Simulation summary

SevenNet-l3i5+D3(BJ) (machine-learned potential) gives Al2SrO4 in P21/m, no. 11 a bulk modulus K of 146 GPa. DFT (PBEsol) predicts that BiFeBa2O6 in Fm-3m, no. 225 (remark: not the ground state) has a mean atomic volume of 14.1 A^3/atom. HSE06 hybrid DFT gives AlMoV2 in P42/mmc, no. 131 (-1.5% uniaxial strain along [110]) a calculated bandgap of 0.00 eV. DFT (PBEsol) predicts that GaPt2 in P63/mmc, no. 194 (remark: without LO-TO splitting) has a highest optical phonon frequency at Γ of 226 cm-1.